crystal  case  method  remark  result
a-InGaZnO4 obtained at a quenching rate of 270 K ps⁻¹  O atom (bonded to 1 In and 3 Zn; 2.48 Å from the defect) at an O vacancy (charge +2; the missing O was bonded to 2 In and 1 Zn; nearest metals Zn at 2.0 Å, In at 2.5 Å, In at 2.6 Å, Zn at 2.8 Å and Zn at 3.0 Å)  HSE06 on r²SCAN geometries  such values missed their lab check; a learned potential made the glass; includes a lasting rearrangement of the glass; the sign means little, as η is near 1  C_Q(¹⁷O) -2.97 MHz
surface reaction Al(C2H5)3(a) → Al(C2H5)2(a) + C2H5(a) on Al-terminated RuAl(100) with O preadsorbed at 15.8 atoms nm⁻²  lateral cell area: 1.07 nm²  r²SCAN+rVV10//rev-vdW-DF2  the same calculation in rev-vdW-DF2 missed its lab check on clean surfaces' barriers; the surface itself rearranges; an adsorbed state may be short-lived; it may split as it lands; may include a further rebuilding of the surface  activation energy from the adsorbed reactant 0.16 eV
amorphous SiO2 with 4.1 OH per nm²  reaction AlMe2(OiPr) → AlC4H10O* + CH3* (AlMe2(OiPr) = isopropoxodimethylaluminium), 1.45 nm² cell, gas at 10 Pa  transition-state theory on ωB97M-V//r²SCAN+rVV10  r2SCAN+rVV10 missed its lab check on sticking probabilities; one patch of a glass that a learned potential made; the adsorbed and transition states count from slightly different forms of the surface; the slab has a lower form; with estimated vibrations  base-10 logarithm of the per-site net rate in s⁻¹ at 150 °C, assuming no competing reactions -30.4; base-10 logarithm of the per-site net rate in s⁻¹ at 250 °C, assuming no competing reactions -22.3; base-10 logarithm of the per-site net rate in s⁻¹ at 350 °C, assuming no competing reactions -19.0; base-10 logarithm of the per-site net rate in s⁻¹ at 450 °C, assuming no competing reactions -16.8
the reaction Ru(CH2CHCH2)2(cod)* + O* → Ru(CH2CHCH2)(cod)* + CH2CHCH2O* on Ru(0001)  cod: 1,5-cyclooctadiene  harmonic transition-state theory on RPBE//rev-vdW-DF2  only an estimate, as no saddle converged  lg(kf/s⁻¹) at 200 °C, site-normalised, unit coverages -3.6; lg(kf/s⁻¹) at 300 °C, site-normalised, unit coverages -0.8; lg(kf/s⁻¹) at 400 °C, site-normalised, unit coverages 1.2; log₁₀(k_−1/s⁻¹), reverse step, per site with θ = 1 for each reacting adsorbate, T = 300 °C -6.4